Relaxed structures from a DFT study of a free-standing 1.12 nm thick (111) film of RuAl (Pm-3m); 13 atomic layers, both faces Al-terminated, with 6.5 F atoms/nm² adsorbed in an ordered layer on the top face

They can include metastable forms, forms that only their symmetry keeps from distorting, and reference structures, such as a clean host or a free molecule. Many lattices were held, and may come from another functional.

A film (7 Al, 1 F and 6 Ru atoms), relaxed in PBEsol:
14
Lattice="4.2186 0 0 2.1093 3.6534 0 0 0 25.3" pbc="T T F"
Al 4.068 0.005 7.535
Ru 1.959 1.224 8.262
Al 4.068 2.441 9.119
Ru 4.068 0.008 10.01
Al 1.959 1.224 10.835
Ru 4.068 2.441 11.683
Al 4.068 0.013 12.571
Ru 1.959 1.231 13.409
Al 4.068 2.449 14.266
Ru 4.068 0.005 15.136
Al 1.958 1.204 15.964
Ru 4.067 2.465 16.843
Al 6.177 3.589 17.627
F 4.064 1.182 18.825

A film (7 Al, 1 F and 6 Ru atoms), relaxed in PBEsol:
14
Lattice="4.2186 0 0 2.1093 3.6534 0 0 0 25.3" pbc="T T F"
Al 6.247 3.608 7.616
Ru 2.027 1.172 8.344
Al 4.137 2.39 9.2
Ru 6.245 3.607 10.09
Al 2.029 1.173 10.915
Ru 4.139 2.391 11.763
Al 6.241 3.604 12.649
Ru 2.022 1.169 13.488
Al 4.131 2.387 14.345
Ru 6.247 3.608 15.214
Al 2.044 1.182 16.043
Ru 4.116 2.378 16.921
Al 6.306 3.642 17.704
F 5.225 3.018 18.901

A film (7 Al, 1 F and 6 Ru atoms), relaxed in r2SCAN:
14
Lattice="4.2186 0 0 2.1093 3.6534 0 0 0 25.3" pbc="T T F"
Al 6.248 3.609 7.628
Ru 2.028 1.172 8.282
Al 4.136 2.389 9.203
Ru 6.241 3.605 10.074
Al 2.025 1.171 10.897
Ru 4.134 2.388 11.757
Al 6.238 3.603 12.65
Ru 2.019 1.167 13.49
Al 4.126 2.383 14.353
Ru 6.241 3.605 15.228
Al 2.041 1.18 16.033
Ru 4.113 2.376 16.96
Al 6.302 3.64 17.707
F 5.263 3.04 18.932

A film (7 Al, 1 F and 6 Ru atoms), relaxed in PBEsol:
14
Lattice="4.2186 0 0 2.1093 3.6534 0 0 0 25.3" pbc="T T F"
Al 0.002 0.002 7.621
Ru 2.111 1.22 8.335
Al 4.22 2.438 9.191
Ru 0.002 0.002 10.092
Al 2.111 1.22 10.912
Ru 4.22 2.438 11.749
Al 0.002 0.002 12.654
Ru 2.111 1.22 13.496
Al 4.22 2.438 14.318
Ru 0.002 0.002 15.233
Al 2.111 1.22 16.047
Ru 4.22 2.438 16.83
Al 0.002 0.002 17.77
F 0.002 0.002 19.428

A film (7 Al, 1 F and 6 Ru atoms), relaxed in r2SCAN:
14
Lattice="4.2186 0 0 2.1093 3.6534 0 0 0 25.3" pbc="T T F"
Al 0.002 0.002 7.635
Ru 2.111 1.22 8.283
Al 4.22 2.438 9.2
Ru 0.002 0.002 10.08
Al 2.111 1.22 10.899
Ru 4.22 2.438 11.751
Al 0.002 0.002 12.659
Ru 2.111 1.22 13.498
Al 4.22 2.438 14.343
Ru 0.002 0.002 15.242
Al 2.111 1.22 16.039
Ru 4.22 2.438 16.89
Al 0.002 0.002 17.752
F 0.002 0.002 19.404
